Calculated properties

compound, system, theory, remark, average As–I bond length [Å], closest intermolecular I···As contact [Å], intermolecular d_min(I···I) [Å], intermolecular d_min(As···As) [Å]
AsI3 in the solid state, "molecular crystal, space group R-3, 2 formula units per primitive cell", rev-vdW-DF2, "the crystal's bond lengths may be wrong, to judge by measurements", 2.846, 2.92, 4.02, 4.14